Simulation summary

Compound; Case; Theory; Remark; Result
SiO2 layer on the 4H-SiC(1-100) surface; "Si atom (bonded to 2 O at 1.64 to 1.66 Å, 1 C at 1.97 Å and 1 Si at 2.48 Å; 1.4 Å from the defect's centre; 1.6 Å into the amorphous SiO2 from the interface) at an O vacancy (charge 0; 2.6 Å into the amorphous SiO2 from the interface) in a stack"; HSE06 ΔSCF; "atoms' shifts narrowly missed their lab check; one small model of the interface; the frozen core made Si's shifts 12% too large in test molecules"; Si 2p CLS vs. the same atom with the defect absent -0.47 eV
SiO2 on silicon(001) strained 1.5% in biaxial tension; "Si atom (bonded to 2 O at 1.62 to 1.66 Å and 2 Si at 2.37 to 2.42 Å; 3.8 Å from the defect's centre; 2.1 Å into the Si from the interface) at a Si vacancy (charge -1; spin moment 1 μB; 2.1 Å into the Si from the interface) in a stack"; HSE06 ΔSCF; "atoms' shifts narrowly missed their lab check; one small model of the interface; the mean of any spin-split line; atoms move off their sites; the frozen core made Si's shifts 12% too large in test molecules"; Si 2p core-level binding-energy shift ΔE_B from the average peak position inside the pristine silicon 1.21 eV